Crystal & Symmetry & Case & Functional & Remark & Result \\
\hline
TiPtCu2 & P4/mmm, tetragonal & on the lattice of HfPtCu2 & SevenNet-l3i5 (machine-learned potential) & - & lowest zone-center optical phonon frequency (negative if imaginary) -74.68 1/cm \\
WSeTe & C2/m, monoclinic & - & r²SCAN+D3(BJ) & - & lowest zone-center optical phonon frequency (negative if imaginary) 103.9 1/cm \\
IrPtCuAl & Pmmm, orthorhombic & - & optB88-vdW & - & lowest zone-center optical phonon frequency (negative if imaginary) 70.17 1/cm \\
Ru2CuAl & Fm-3m, cubic & - & HISS & - & lowest zone-center optical phonon frequency (negative if imaginary) 90.77 1/cm \\
CuNO3 & R-3c, rhombohedral & - & PBEsol+U & - & lowest zone-center optical phonon frequency (negative if imaginary) 63.67 1/cm; ε∞ (isotropic average) 4.726; isotropically averaged refractive index n(λ → ∞) 2.174 \\
NaBaAs & F-43m, cubic & - & PBEsol+D3(BJ) & doubtful & lowest zone-center optical phonon frequency (negative if imaginary) 143.4 1/cm \\
RbNa3Te2 & P-3m1, trigonal & on the lattice of RbAg3Te2 & PBEsol & - & lowest zone-center optical phonon frequency (negative if imaginary) -122.3 1/cm \\
GeSc2Te4 & R-3m & +0.5% biaxial strain in the (0001) plane & rVV10 & - & lowest zone-center optical phonon frequency (negative if imaginary) 41.16 1/cm \\